Simulation summary

- CaPtPdGe2 [I-4m2]: PBEsol lowest optical-branch frequency at the BZ center (negative for an imaginary mode) 57.16 cm^-1